DFT results

We ran MN15-L on C2HfTi2 [P3m1] (5 GPa) and found that its theoretical band gap is 0.00 eV.
We ran r2SCAN+rVV10 on S3Te5Zr4 [Cm] and found that its theoretical band gap is 0.00 eV.
We ran EV93 on Al2PSb [Ama2] and found that its theoretical band gap is 1.16 eV.
When C32H22CuN8O4S4 [P1] (4 GPa) is calculated with PBEsol+D3(BJ), the theoretical band gap is 0.15 eV.
When CaCoP2Rh [I-4m2] (+1.5% biaxial strain in (100), no Poisson relaxation) is calculated with BLYP, the theoretical band gap is 0.00 eV.
We ran TPSS on Fe3GaMg2 [R-3m] and found that its theoretical band gap is 0.00 eV.
We ran rev-vdW-DF2 on Al2Ga6S3Se5 [P3m1] (1 GPa) and found that its theoretical band gap is 0.94 eV.
We ran HSE06 hybrid DFT on Co3Ni2Ti [Amm2] (at the lattice parameters of FeCo3Ni2) and found that its theoretical band gap is 0.00 eV.
When BMg3N3 [P4/mmm] is calculated with OFR2, the theoretical band gap is 0.31 eV.
We ran HSE03+SOC on Al4Au2PdPtSr2 [Amm2] and found that its theoretical band gap is 0.00 eV.
We ran v2-sregTM on Al5CoPt4 [P4/mmm] (+1.5% shear, axes [001] and [100]) and found that its theoretical band gap is 0.00 eV.
In the lab, F3In (R-3c) shows a band gap of 8.2 eV. We ran GW (G₀W₀@PBE) on F3In [Pm-3m] and found that its theoretical band gap is 7.74 eV.
We ran HSE06 hybrid DFT on CuF6Sb [Fm-3m] (remark: doubtful) and found that its theoretical band gap is 0.32 eV.
When MnRuV4 [P4/mmm] (+4.5% shear, axes [100] and [001]) is calculated with GGA-PBEsol, the theoretical band gap is 0.00 eV.
When CdO2Se2Sr2Zn [P3m1] is calculated with HSE06 hybrid DFT, the theoretical band gap is 2.58 eV.
As measured, CuNiO2 (phase not stated) has a band gap of 2.4 eV (sol-gel film, grain size 115 nm). We ran MS-B86bl on CuNiO2 [I4_122] and found that its theoretical band gap is 0.00 eV.
As measured, unstrained HfO2 (phase not stated) has a band gap of 5.8 eV (approximate value). When OI-HfO2 (+1% [100] uniaxial strain) is calculated with HSE06 hybrid DFT, the theoretical band gap is 5.92 eV.
We ran HSE06 hybrid DFT on La2ScTe [R-3m] and found that its theoretical band gap is 0.00 eV.
When ScYAl2O6 [P-3m1] is calculated with HSE06 hybrid DFT, the theoretical band gap is 5.67 eV.
We ran MS1 on FePdSe4 [C2/m] (magnetic configuration: parallel) and found that its theoretical band gap is 0.00 eV.
When CdGe4Mg2O7 [R3m] is calculated with SOGGA, the theoretical band gap is 0.00 eV.
When Mn3NPt [P-4m2] is calculated with PBEsol+SOC, the theoretical band gap is 0.00 eV.
We ran r2SCAN meta-GGA on K2PdS2 [Cmc2_1] and found that its theoretical band gap is 1.36 eV.
We ran rev-vdW-DF2 on C5FeO5 [C2/c] (4.5 GPa) and found that its theoretical band gap is 3.29 eV.